DFT results

Compound, Case, Theory, Remark, Reaction enthalpy at 298 K [eV]
the reaction Mo(acac)3(g) + 9 H2O2(g) → Mo(s) + 9 CO2(g) + 6 CO(g) + 39/2 H2(g), acac: acetylacetonate, ωB97M(2) with measured sublimation enthalpies, the same calculation in ωB97M-V missed its lab check, -18.48
reaction Ru(cod)(CO)3(g) + 22 O3(g) → Ru(s) + 8 CO2(g) + 3 CO(g) + 22 O2(g) + 6 H2O(g), "cod: 1,5-cyclooctadiene", ωB97M-V with measured sublimation enthalpies, this method missed its lab check, -88.27